Formula	Symmetry	System	Method	Result
V4AlSe8	F-43m	titanium replacing vanadium, 1 in 8	DFT (r2SCAN)	N(E) within ~0.4 eV of E_F 0.321 states/eV per atom; near-E_F spin polarization 45.70 %; total spin magnetic moment of the cell 11.13 μB; maximum atom-resolved spin moment 1.836 μB
GaB4P5	R3m	aluminum replacing gallium, 1 in 4	DFT (r2SCAN)	N(E) within ~0.4 eV of E_F 0.067 states/eV per atom
Sr2Au3Zn4Al	C222	Ag substituting for Au (5-fold site), 1 in 9	optB88-vdW	N(E) within ~0.4 eV of E_F 0.438 states/eV per atom
Ru3PtZn	C2/c	-	DFT (PBEsol)	N(E) within ~0.4 eV of E_F 0.946 states/eV per atom; polycrystalline shear modulus in the Voigt-Reuss-Hill approximation 128.2 GPa; Young's modulus (Voigt–Reuss–Hill average) 333.6 GPa; highest Gamma-point phonon wavenumber of the calculated cell 241.4 cm^-1; Poisson's ratio (Voigt–Reuss–Hill average) 0.300; v_L (polycrystal) 5.724 km s⁻¹
TaWMo3	I4mm	vanadium replacing tantalum, 11.1% V	hybrid DFT (HSE06)	N(E) within ~0.4 eV of E_F 0.317 states/eV per atom
Sc4Ag2CuAl	R-3m	neutral scandium vacancy (8-fold site), 32-atom cell	DFT (PBEsol)	N(E) within ~0.4 eV of E_F 0.880 states/eV per atom
L12 PtNi3	Pm-3m	manganese replacing nickel, 1 in 24	DFT (PBEsol)	N(E) within ~0.4 eV of E_F 1.510 states/eV per atom; near-E_F spin polarization -40.61 %; total spin magnetic moment of the cell 20.24 μB; maximum atom-resolved spin moment 3.107 μB
tetragonal SrCuO2	-	silicon replacing copper, 12.5% Si	DFT (PBEsol)	N(E) within ~0.4 eV of E_F 0.297 states/eV per atom
Mg3Ge2	P4_32_12	-	TM	N(E) within ~0.4 eV of E_F 0.323 states/eV per atom
Zn3GaO4	I-42m	neutral antisite gallium on the zinc sublattice (site 2 of 2), 32-atom cell	hybrid DFT (HSE06)	N(E) within ~0.4 eV of E_F 0.100 states/eV per atom
MgAu5Al2	Cmmm	-	DFT-LDA	N(E) within ~0.4 eV of E_F 0.244 states/eV per atom
D024 TiPt3	-	silver replacing titanium (site 1 of 2), 1 in 8	BEEF-vdW	N(E) within ~0.4 eV of E_F 0.595 states/eV per atom